Ca2Be2As2S (R-3m, No. 166) by HSE06 => computed smallest direct band-gap energy Eg,dir 2.71 eV
MgZnAl2As2Te2 (P-42_1m, No. 113) by HSE06 => computed smallest direct band-gap energy Eg,dir 2.45 eV, computed fundamental gap including spin–orbit effects 2.29 eV
CuBe4BTe6 (C222, No. 21) by HSE06 => computed smallest direct band-gap energy Eg,dir 2.02 eV
Cs2InBr3F2 (P4/mmm, No. 123) by HSE06 => computed smallest direct band-gap energy Eg,dir 4.02 eV, computed fundamental gap including spin–orbit effects 3.84 eV